adsorbed CH2CHCHCH2 on the (111) surface of iridium (slab cell with a surface area of 1.03 nm²) was studied in RPBE//rev-vdW-DF2 (remark: a forced packing, past saturation), where its mean adsorption energy per adsorbate (negative if bound) (4.8 per nm²) equals 1.04 eV. an adlayer of CH3 on Si-terminated IrSi(011) (axes b < a < c) (slab cell with a surface area of 1.57 nm²) was studied in optB88-vdW//rev-vdW-DF2 (remark: not checked against measurements), where its mean adsorption energy per adsorbate (negative if bound) (0.6 per nm²) equals -2.66 eV, its mean adsorption energy per adsorbate (negative if bound) (2.5 per nm²) equals -2.68 eV, its mean adsorption energy per adsorbate (negative if bound) (5.1 per nm²) equals -2.66 eV, its mean adsorption energy per adsorbate (negative if bound) (6.4 per nm²) equals -2.49 eV, its mean adsorption energy per adsorbate (negative if bound) (7.6 per nm²) equals -2.35 eV and its mean adsorption energy per adsorbate (negative if bound) (8.9 per nm²) equals -2.22 eV. adsorbed PF3 on the Ru/Si-terminated (110) surface of CsCl-type RuSi (slab cell with a surface area of 0.97 nm²) was studied in RPBE//rev-vdW-DF2 (remark: not checked against measurements), where its mean adsorption energy per adsorbate (negative if bound) (1.0 per nm²) equals -0.98 eV, its mean adsorption energy per adsorbate (negative if bound) (2.1 per nm²) equals -0.94 eV, its mean adsorption energy per adsorbate (negative if bound) (3.1 per nm²) equals -0.91 eV, its mean adsorption energy per adsorbate (negative if bound) (4.1 per nm²) equals -0.84 eV, its mean adsorption energy per adsorbate (negative if bound) (5.1 per nm²) equals -0.41 eV and its mean adsorption energy per adsorbate (negative if bound) (6.2 per nm²) equals 0.07 eV. NH3 adlayer on Si-terminated NbSi2(10-12) (slab cell with a surface area of 1.53 nm²) was studied in RPBE//rev-vdW-DF2 (remark: not checked against measurements; the surface itself rearranges; at best metastable in rev-vdW-DF2), where its mean adsorption energy per adsorbate (negative if bound) (4.6 per nm²) equals -0.05 eV. Within optB88-vdW//rev-vdW-DF2, surface-bound NO on the Al-terminated (001) plane of theta-phase CuAl2 (slab cell with a surface area of 1.46 nm²) (remark: not checked against measurements; the surface itself rearranges) is found to have a mean adsorption energy per adsorbate (negative if bound) (5.5 per nm²) of -4.16 eV and a mean adsorption energy per adsorbate (negative if bound) (6.8 per nm²) of -4.02 eV. adsorbed NH3 on the (321) surface of molybdenum (slab cell with a surface area of 1.11 nm²) was studied in rev-vdW-DF2 (remark: at best metastable in rev-vdW-DF2), where its mean adsorption energy per adsorbate (negative if bound) (9.0 per nm²) equals -0.65 eV. Within rev-vdW-DF2, adsorbed AlCl on the (111) surface of copper (slab cell with a surface area of 0.9 nm²) (remark: not checked against measurements) is found to have a mean adsorption energy per adsorbate (negative if bound) (1.1 per nm²) of -2.14 eV, a mean adsorption energy per adsorbate (negative if bound) (6.7 per nm²) of -2.30 eV and a mean adsorption energy per adsorbate (negative if bound) (10.0 per nm²) of -2.15 eV. Within RPBE//rev-vdW-DF2, AlCl adlayer on Al-terminated Al3Ti(110) (slab cell with a surface area of 1.4 nm²) (remark: not checked against measurements; at best metastable in rev-vdW-DF2; lies above a mixture of thinner and denser layers in rev-vdW-DF2) is found to have a mean adsorption energy per adsorbate (negative if bound) (4.3 per nm²) of -1.61 eV. C6H6 adlayer on Si-terminated Mo5Si3(110) (slab cell with a surface area of 1.68 nm²) was studied in rev-vdW-DF2 (remark: not checked against measurements), where its mean adsorption energy per adsorbate (negative if bound) (4.2 per nm²) equals -0.53 eV. Within rev-vdW-DF2, PF3 adsorbed on Al/Ni-terminated NiAl(110) (slab cell with a surface area of 0.94 nm²) (remark: not checked against measurements) is found to have a mean adsorption energy per adsorbate (negative if bound) (1.1 per nm²) of -1.03 eV, a mean adsorption energy per adsorbate (negative if bound) (2.1 per nm²) of -1.04 eV, a mean adsorption energy per adsorbate (negative if bound) (3.2 per nm²) of -1.04 eV, a mean adsorption energy per adsorbate (negative if bound) (4.3 per nm²) of -1.04 eV and a mean adsorption energy per adsorbate (negative if bound) (5.3 per nm²) of -0.81 eV. Within rev-vdW-DF2, adsorbed CO on the (111) surface of rhodium (slab cell with a surface area of 1.01 nm²) (remark: the surface itself rearranges; a forced packing, past saturation) is found to have a mean adsorption energy per adsorbate (negative if bound) (16.9 per nm²) of -1.08 eV. Within RPBE//rev-vdW-DF2, the NO overlayer on ScSi(010) (mixed Sc/Si termination, c < a < b) (slab cell with a surface area of 1.16 nm²) (remark: not checked against measurements; the surface itself rearranges; at best metastable in rev-vdW-DF2; the program warned about an electronic state; may be far too high, as forms that rebuild the surface were set aside) is found to have a mean adsorption energy per adsorbate (negative if bound) (8.6 per nm²) of -2.43 eV. an adlayer of CO on W(110) (1.14 nm² cell) was studied in optB88-vdW//rev-vdW-DF2, where its mean adsorption energy per adsorbate (negative if bound) (0.9 per nm²) equals -1.95 eV, its mean adsorption energy per adsorbate (negative if bound) (3.5 per nm²) equals -2.01 eV, its mean adsorption energy per adsorbate (negative if bound) (5.3 per nm²) equals -1.95 eV, its mean adsorption energy per adsorbate (negative if bound) (7.0 per nm²) equals -1.94 eV, its mean adsorption energy per adsorbate (negative if bound) (8.8 per nm²) equals -1.92 eV and its mean adsorption energy per adsorbate (negative if bound) (10.5 per nm²) equals -1.92 eV. tetragonal WSi2(112) slab with Si termination and a CO adsorbate layer (slab cell with a surface area of 1.24 nm²) was studied in rev-vdW-DF2 (remark: not checked against measurements; at best metastable in rev-vdW-DF2; lies above a mixture of thinner and denser layers in rev-vdW-DF2), where its mean adsorption energy per adsorbate (negative if bound) (3.2 per nm²) equals -0.72 eV. Within RPBE//rev-vdW-DF2, a layer of CO adsorbed on the silicon/titanium-terminated (131) face of TiSi2 in the C54 structure (indexed with a < b < c) (slab cell with a surface area of 1.11 nm²) (remark: not checked against measurements) is found to have a mean adsorption energy per adsorbate (negative if bound) (12.7 per nm²) of -0.40 eV. CH3 adsorbed on Hf/N-terminated HfN(100) (slab cell with a surface area of 1.03 nm²) was studied in rev-vdW-DF2 (remark: not checked against measurements), where its mean adsorption energy per adsorbate (negative if bound) (9.7 per nm²) equals -2.06 eV and its mean adsorption energy per adsorbate (negative if bound) (10.7 per nm²) equals -1.87 eV.